DFT results

Compound & Symmetry & Case & Theory & Remark & Result \\
\hline
the reaction SiClN(CH3)2* → SiN(CH3)2* + Cl* on Ni/Si-terminated NiSi(111) & - & - & harmonic transition-state theory on r²SCAN+rVV10//rev-vdW-DF2 & the same calculation in rev-vdW-DF2 missed its lab check on barriers & log10 of the site-normalized backward rate constant in s⁻¹ at unit coverages, 300 °C 3.1 \\
hydroxylated α-quartz SiO2(0001) (9.7 geminal silanols/nm²) & - & etch step (*O)2SiF(OH) + HCl(g) → (*O)2SiClF + H2O(g) (HCl replacing OH), A_cell = 1.44 nm² & transition-state theory on HSE06-D3(BJ)//r²SCAN+rVV10 with a CCSD(T) cluster correction & r2SCAN+rVV10 missed its lab check on barriers & log10(r/s⁻¹) for barrier crossing per vacant site from the gas at 1 Torr and 25 °C -17.3; log10(r/s⁻¹) for barrier crossing per vacant site from the gas at 1 Torr and 250 °C -9.1; log10(r/s⁻¹) for barrier crossing per vacant site from the gas at 1 Torr and 600 °C -4.7; log10 of the forward rate constant (s⁻¹) at 25 °C, starting from the adsorbed reactant -11.0; log10 of the forward rate constant (s⁻¹) at 250 °C, starting from the adsorbed reactant -1.3 \\
Sr-Pt-Al compound SrPt3Al2 & P6/mmm & r2SCAN lattice parameters and atomic positions & DFT-HSE06 & - & ballistic-limit conductance per cross-sectional area, current crossing the (0001) plane 0.739 ×10¹⁵ S/m²; ballistic-limit conductance per cross-sectional area, current crossing the (10-10) plane 0.247 ×10¹⁵ S/m²; ballistic-limit conductance per cross-sectional area, current crossing the (11-20) plane 0.260 ×10¹⁵ S/m²; ballistic-limit conductance per cross-sectional area, current crossing the (10-11) plane 0.623 ×10¹⁵ S/m² \\
Ti(CH3)Cp adsorbed on Si-terminated C54-TiSi2(111) & - & - & rev-vdW-DF2 & - & net Bader charge of the adsorbate 0.41 e; ΔWF on adsorption, 1.36 nm² per adsorbate -0.50 eV; ω_max of the adsorbate (harmonic) 3164 cm-1 \\
c-BAs & - & O on the As site, 1 × 10²⁰ defects per cm³ in the -1 charge state, 2 unpaired spins each, oxygen displaced from the lattice site on relaxation, excluding scattering by free carriers & HSE06 (partly with r²SCAN force constants) + T-matrix and Boltzmann transport & the same calculation in r2SCAN missed its lab check on dopants that give free carriers; leaves out scattering by the defect's spin or reorientation; from a small supercell, whose images affect the defect strongly & phonon heat conductivity at a temperature of 200 K 164 W m⁻¹ K⁻¹; phonon heat conductivity at a temperature of 400 K 100 W m⁻¹ K⁻¹; phonon heat conductivity at a temperature of 600 K 80.3 W m⁻¹ K⁻¹ \\
amorphous In-Ga-Zn oxide (In:Ga:Zn = 2:1:1) & - & O atom (bonded to 2 In and 1 Zn; 3.74 Å from the defect) at interstitial H (charge +1; as a hydroxyl; nearest metals Zn at 2.3 Å, In at 2.6 Å, In at 2.7 Å, In at 2.9 Å and In at 2.9 Å) & LAK on r²SCAN geometries & such values missed their lab check; a learned potential made the glass & ¹⁷O C_Q 3.89 MHz \\
solid Sn(C10H18P2) (C10H18P2 has SMILES CC(C)(C)C1=PC(C(C)(C)C)=P1) & - & molecular crystal, space group C2/c, 2 formula units per primitive cell & rev-vdW-DF2 & - & d_avg(Sn–P) 2.649 Å; d_avg(Sn–C) 2.456 Å; shortest intermolecular phosphorus–phosphorus contact distance 3.63 Å; shortest intermolecular hydrogen–hydrogen contact distance 2.27 Å; shortest non-bonded P...H distance between molecules 3.00 Å; shortest non-bonded Sn...P distance between molecules 3.95 Å \\
wurtzite GaN alloyed with Y at 16.7% of the cation sites & - & film orientation (0001), 0% biaxial strain, Ga40Y8N48 simulation cell, one quasi-random structure & DFT-PBEsol & not checked against measurements & lattice constant a 3.287 Å; c lattice parameter 5.250 Å \\
SiF2I2 on Si-terminated NbSi2(10-12) & - & - & rev-vdW-DF2 & - & smallest bond length between I of the adsorbate and Nb of the surface 3.05 Å; internal F-Si bond length of the adsorbate 1.59 Å; max. Si-I bond length (adsorbate) 2.51 Å \\
Ir(CH2CHCH2)2_ads on iridium (111) & - & - & RPBE//rev-vdW-DF2 & the same calculation in rev-vdW-DF2 missed its lab check & formation energy relative to Ir(s), CH4(g) and H2(g) 6.85 eV \\
fluorinated w-ZnO(10-10) (11.9 F/nm²) & - & reaction Zn* + 2 F* + HI(g) → Zn vacancy + ZnFI(g) + HF(g) at a top Zn atom (originally bonded to 4 F and 1 O), 1.34 nm² slab cell & RPBE//r²SCAN+rVV10 & r2SCAN+rVV10 missed its lab check on which materials etch; the surface is metastable, as it has a lower form & overall reaction energy per removed atom 0.51 eV \\
Si(100)-2×1 surface saturated with H–Si–Si–OH dimers, all oriented the same way within a row & - & C atom (bonded to 3 H and Al; one of 2 alike) of intact adsorbed AlHMe2, coverage 0.85 × 10¹⁴ cm⁻² & r²SCAN ΔSCF on r²SCAN+rVV10 geometries & its lab check passed, but had no case like this & C 1s core ionization energy (relative to the vacuum level of the surface with no adsorbate, calibrated using one experimental peak) 287.32 eV \\
aqueous half-reaction [Fe(CN)5(H2O)]²⁻ + e⁻ ⇌ [Fe(CN)5(H2O)]³⁻ & - & ligand, in any protonation state: cyanide & ωB97M-V/SMD//B3LYP-D4 with no outer waters and a literature proton hydration energy & this method missed its lab check; the method's mean absolute error on like measurements is 0.49 V; a species may have a lower form & standard-state reduction potential referenced to SHE 0.18 V \\
Pt-Cu-In compound Pt2CuIn & P4/mmm & - & r²SCAN + Boltzmann transport & this method missed its lab check & ρa(295 K), phonon-limited 8.86 μΩ-cm; phonon-limited electrical resistivity along c at 295 K 5.23 μΩ-cm; direction-averaged phonon-limited resistivity at 295 K 7.19 μΩ-cm \\
4H-SiC & - & O on the C site next to O on the C site, 4H polytype, charge -1, spin 1/2, on the hexagonal site of C and the hexagonal site of C, about C1 symmetry, nucleus: O with 3 Si at 1.74 to 1.93 Å, part of the defect, 3.97 Å from the atom with the most spin & PBEsol on HSE06 geometries & - & ¹⁷O A_iso -20.0 MHz; ¹⁷O anisotropic hfi parameter (A∥ − a)/2 -0.44 MHz; ¹⁷O NQCC 6.45 MHz; Voronoi spin population of the atom 0.006 electrons \\
clean (111) surface of copper & - & reaction HfI4 → HfI3* + I* at a full inhibitor layer of butanethiol (bound by BuSH → C4H9S* + ½ H2; 6.1 per nm²), less one molecule per cell,, supercell area 1.48 nm², p_gas = 10 Pa & transition-state theory on rev-vdW-DF2//r²SCAN+rVV10 & not checked against measurements; from a constrained structure, not a true saddle; includes a rearrangement of the surface; the inhibitors move aside, over an unknown barrier; the top may be a constrained point on the way into the layer; with estimated vibrations & log10 of the surface reaction rate constant relative to the adsorbed state, k in s⁻¹, T = 250 °C -0.6 \\
GaN (P63mc) with Se on 1.39% of the N sites (6.1×10²⁰ cm⁻³) & - & periodic array of neutral dopants, at the undoped r2SCAN lattice, no spin-orbit coupling & DFT-r2SCAN & not checked against measurements & electron Fermi energy referenced to the conduction band edge 0.961 eV \\
two-atom system of uncharged Al and Kr in free space & - & energies in the center-of-mass system, collision at zero impact parameter, lowest state found & scalar-relativistic r²SCAN & not checked against measurements & minimum approach distance at an energy of 1 eV 2.322 Å; minimum approach distance at an energy of 3 eV 1.984 Å; minimum approach distance at an energy of 10 eV 1.635 Å; minimum approach distance at an energy of 30 eV 1.333 Å; minimum approach distance at an energy of 100 eV 0.994 Å; minimum approach distance at an energy of 300 eV 0.722 Å \\
an isolated pair of neutral Si and Sn atoms & - & lowest electronic state found, classical scattering by the repulsive part of the potential, by centre-of-mass energy & scalar-relativistic PBE0 & not checked against measurements; the basis may hold a barely bound electron too tightly & diffusion cross section at 3000 eV 0.583 Å² \\
amorphous gallium-zinc oxide (1:5 Ga:Zn) & - & Zn atom (neighbours O at 1.91, 1.91 and 1.95 Å; nearest metal Zn at 2.82 Å; 2.28 Å from the defect) at an O vacancy (charge +2; the missing O was bonded to 1 Ga and 2 Zn; nearest metals Zn at 2.3 Å, Zn at 2.6 Å, Zn at 2.7 Å, Zn at 2.7 Å and Ga at 3.1 Å) & LAK ΔSCF on r²SCAN geometries & not checked against measurements; a learned potential made the glass; includes a lasting rearrangement of the glass; without the cell's charged background, about 0.2 eV higher per unit of positive charge & Zn 2p binding energy relative to the average for zinc in the defect-free film 0.55 eV \\
adsorbed ruthenium cluster of 4 atoms on clean IrO2(110) & - & most stable configuration found, no reaction with the surface & RPBE & the same calculation in r2SCAN+rVV10 missed its lab check; the thin slab distorts & energy per metal atom referenced to the bulk phase of the metal 1.35 eV; cohesive energy per atom of the adsorbed cluster, including its bonding to the surface, vs. free atoms (positive = bound) 4.63 eV; energy cost of dividing into two surface-bound clusters with 2 and 2 atoms 1.29 eV \\
Pd-Al compound PdAl2 & Fm-3m & r2SCAN lattice parameters and atomic positions & LAK & - & ballistic-limit conductance per cross-sectional area, current crossing the (001) plane 0.964 ×10¹⁵ S/m²; ballistic-limit conductance per cross-sectional area, current crossing the (110) plane 0.925 ×10¹⁵ S/m²; ballistic-limit conductance per cross-sectional area, current crossing the (111) plane 0.975 ×10¹⁵ S/m² \\
zinc-blende GaP & F-43m & Sn on P's site & DFT-r2SCAN & - & tin Bader net charge at a total defect charge of +1 0.00 e; tin Bader net charge at a total defect charge of 0 -0.09 e; tin Bader net charge at a total defect charge of -1 -0.16 e \\
hafnium zirconium oxide (HfZrO4) & Pc & Cu on the Hf site, polar orthorhombic phase, Hf and Zr in alternate (001) planes, charge -1, spin 1, about C1 symmetry, nucleus: Cu with 5 O at 1.93 to 2.09 Å, part of the defect and with the most spin & r²SCAN on HSE06 geometries & - & Voronoi spin population of the atom 0.962 electrons \\
reaction Ru(Me-amd)2(CO)2(g) + 4 Zn(C2H5)2(g) → Ru(s) + 4 Zn(g) + 10 C2H4(g) + 4 HCN(g) + 2 CO(g) + 7 H2(g) & - & Me-amd: N,N'-dimethylacetamidinate & CCSD(T) with measured sublimation enthalpies & - & change in enthalpy on reaction, ΔH, at 298 K 15.53 eV \\
gaseous Cr(CO)3⁻ & - & sextet, anion of: tricarbonylchromium & PBE0-D3(BJ)//ωB97X-D3(BJ) & a ground state's spin is unsure & doublet–sextet electronic energy gap, E(doublet) − E(sextet) 0.26 eV \\
Pca2₁ ZrO2 with 6.25% Y on cation sites, compensated by vacancies on 1.56% of O sites & - & film orientation (001), -1% biaxial strain, Zr30Y2O63 simulation cell, one quasi-random structure & r²SCAN+rVV10 & - & mean net Bader charge of Y 2.24 e; mean net Bader charge of Zr 2.68 e; mean net Bader charge of O -1.35 e \\
Pca2₁ Hf0.5Zr0.5O2 with 3.12% Mg on cation sites, compensated by vacancies on 1.56% of O sites & - & (111)-oriented film at -2% epitaxial strain, biaxial, one Zr16Hf15MgO63 special quasirandom structure, uniform switching through the Pbcm phase, oxygen ions passing through the cation planes & DFT-PBEsol & not checked against measurements & polarization reversal barrier 134.3 meV per formula unit; energy of the switched state relative to the initial state, with the dopant sites unchanged 1.5 meV per formula unit; Psp (half the switching charge along c) 64.8 μC cm⁻² \\
the reaction Ta(CH3)* → Ta(CH2)* + H* on Si-terminated TaSi2(10-12) & - & - & optB88-vdW//rev-vdW-DF2 & this method puts whole depositions too far uphill & reaction energy at infinite separation of the adsorbed species 0.31 eV \\
vacuum-separated ZrO2 (-111) slab containing 5 cation layers and constructed from the monoclinic structure (space group P21/c) & - & 2 × (O → 2 F) per face per cell, cell area 44 Å² & r²SCAN+rVV10 & not checked against measurements & mean cation q_Bader (cation layer 1 from the higher-E_vac face) 2.70 e; mean cation q_Bader (cation layer 2 from the higher-E_vac face) 2.67 e; mean cation q_Bader (cation layer 3 from the higher-E_vac face) 2.67 e; mean cation q_Bader (cation layer 4 from the higher-E_vac face) 2.67 e; mean cation q_Bader (cation layer 5 from the higher-E_vac face) 2.72 e \\
non-crystalline InGaZnO4 formed by cooling at 3 kelvin per picosecond & - & O atom (bonded to 1 In, 1 Ga and 2 Zn; 3.36 Å from the defect) at interstitial H (charge +1; as a hydroxyl; nearest metals Ga at 2.3 Å, Ga at 2.7 Å, In at 2.8 Å, Zn at 2.9 Å and In at 3.0 Å) & DFT-r2SCAN & such values missed their lab check; a learned potential made the glass; includes a lasting rearrangement of the glass & ¹⁷O C_Q -2.63 MHz; EFG asymmetry parameter η 0.48 \\
reaction Ta((CH3)3CNH)(NH)* → Ta((CH3)3CN)(NH)* + H* on N-terminated ε-TaN(10-11) & - & - & rev-vdW-DF2 & this method puts whole depositions too far uphill & reaction energy at infinite separation of the adsorbed species -0.84 eV \\